Calculated properties

MoGaCuO5 (Pca21) was studied in r²SCAN, where its heat of formation equals -1.73 eV/atom.

Ca2Bi2P3O12Cl (P1) was studied in r²SCAN, where its heat of formation equals -2.46 eV/atom.

Within r²SCAN, Mg3Sr2O5 (Cmcm) is found to have a heat of formation of -2.90 eV/atom.

CrKTe2 (Fd-3m) was studied in r2SCAN+rVV10, where its heat of formation equals -0.74 eV/atom.